the gas-phase dissociation PF5 → PF4 + F was studied in CCSD(T)//ωB97X-D3(BJ) (remark: not checked against measurements), where its dissociation energy at 0 K equals 5.69 eV.